Computed values

We ran LDA on ordered NiSi0.5Ge0.5 (No. 4) and found that its DOS within ~0.4 eV of EF is 0.420 states/eV per atom.
When the (11-20) surface of KCdSbCl6 (P312) (10.3 Å film) is calculated with GGA-PBEsol, the valence band maximum below the vacuum level is 6.92 eV.
We ran HSE on the neutral point defect H_i in BeCd4SSe4 (No. 160) (40-atom cell, from the pure elements) (remark: doubtful: it includes the strain energy of another functional's geometry) and found that its defect formation energy is 2.18 eV.
We ran HSE on the neutral point defect V_Al in LaYGa2Al2 (No. 164) (24-atom cell, from the pure elements) (remark: doubtful: it includes the strain energy of another functional's geometry) and found that its defect formation energy is 1.82 eV.